Computed values

formula & space group & theory & energy of mixing from Al and Ni in the Fm-3m structure [meV/atom] \\
\hline
Al2Ni & C2/c & MACE-MPA-0 (machine-learned potential) & -365.9 \\
monoclinic Al-Ni compound AlNi$_5$ & C2/m & MACE-MPA-0 (machine-learned potential) & -254.6 \\